Calculated properties

Task: estimate the r2SCAN meta-GGA result for a Si₂Ge-back-bonded Ge dangling bond near the interface of SiO2 with strain-free Si0.5Ge0.5(001) (0.5 Å into the Si0.5Ge0.5 from interface 2, total charge 0, reaction: Ge-H → bare Ge + H in a nearby bond) (remark: one path at one site in one model; the climb out of an intermediate well exceeds this barrier; more than one step, with one saddle converged; the products have a lower arrangement; the same calculation in HSE06 missed its lab check).
Answer: reverse barrier 0.31 eV